First-principles data

compound, system, functional, remark, "Δ(V_vac,top − V_vac,bottom) [mV]", switchable 2D polarization (half the absolute change in out-of-plane dipole moment per unit area) [pC/m]
a bilayer of HfSSe (Se-Hf-S from the bottom) on HfSSe (S-Hf-Se from the bottom) sliding from AbC AcB to AbC BaC stacking, "sites lettered from the bottom, anions in capitals", HSE06-D3(BJ) on r2SCAN+rVV10 geometries, not checked against measurements, -114.1, 0.505
"anti-aligned bilayer MgI2 under interlayer sliding (initial stacking AbC AcB, final stacking AbC BaC)", "bottom-up stacking notation, uppercase anions", HSE06-D3(BJ) on r2SCAN+rVV10 geometries, not checked against measurements, -9.3, 0.041